At the r²SCAN level, BaMgF4 (Cmc21) shows an orientation-averaged linear expansion coefficient α(300 K) of 17.2 10⁻⁶/K, a coefficient of thermal expansion at room temperature in the full quasiharmonic approximation of 18.2 10⁻⁶/K, a mode-averaged Grüneisen parameter ⟨γ⟩ at room temperature of 1.18, a rate of pressure rise with temperature at constant volume at room temperature of 2.9 MPa/K and a zero-point volume expansion of 1.01 % of volume. At the r²SCAN level, Ag2GaAlO4 (P-3m1) shows an orientation-averaged linear expansion coefficient α(300 K) of 8.1 10⁻⁶/K, a mean coefficient of linear thermal expansion from 300 to 1000 K of 9.7 10⁻⁶/K, a coefficient of thermal expansion at room temperature in the full quasiharmonic approximation of 8.4 10⁻⁶/K, a mode-averaged Grüneisen parameter ⟨γ⟩ at room temperature of 1.41, a rate of pressure rise with temperature at constant volume at room temperature of 3.9 MPa/K and a zero-point volume expansion of 0.79 % of volume.